Simulation summary

Calculations on NpMoB4 (#55) with r2SCAN yield a ΔHf of -0.57 eV atom⁻¹.
Experimentally, Ca3UO6 (phase not stated) has a formation enthalpy of -3305.4 kJ/mol, or -3.4258 eV/atom (298.15 K, solution calorimetry). Calculations on Ca3UO6 (tricalcium uranate) (#148) with r2SCAN yield a ΔHf of -3.42 eV atom⁻¹.